First-principles data

crystal & symmetry & method & formation energy per atom [eV atom⁻¹] \\
\hline
MoCu$_{6}$ & P3, #143 & r2SCAN meta-GGA & 0.0 \\